Computed values

compound & system & method & remark & result \\
\hline
Si(100)-(2×1)-H phase with all dimers doubly occupied as H–Si–Si–H & band of the symmetric C-H stretch of CH2 bonded to C and N (one mode per cell) at the reacting site after the step Si-H* + Hf(NEtMe)4 → Si-Hf(NEtMe)3* + HNEtMe, 1.2 nm² cell & PBEsol & not checked against measurements; the product may have lower forms; rough, from few k-points & integrated IR absorption intensity per cell, summed over both in-plane polarisations 44 km/mol \\
α-cristobalite SiO2(101) with 4.9 single silanols per nm² & band of the C-C stretch of CH bonded to two C and Ru (the higher in wavenumber of 2 such; 2 modes per cell) at the reacting site after the step O-H* + RuCp2 → O-Ru(C5H5)* + CpH, 1.6 nm² cell & r2SCAN+rVV10 & not checked against measurements; the product may have lower forms & I$_{IR}$ per cell (E ⊥ surface) 0.6 km/mol \\